Pt2AuZn [P4/mmm]; GGA-PBEsol; bulk modulus 215 GPa
SrNi2GaSi [P4/nmm]; AM05 (remark: doubtful: it includes the strain energy of another functional's geometry); energy of formation -0.50 eV/atom